orthorhombic Co₂P, (010) surface, 6.9 Å thick layer | MACE-MPA-0 (machine-learned potential) | specific surface energy 2.0 J/m^2